Calculated properties

At the r²SCAN, harmonic level, Sc2 Te1 in Pnma, #62 shows a root-mean-square displacement of Te along one axis at 298 K by r2SCAN of 0.083 Å.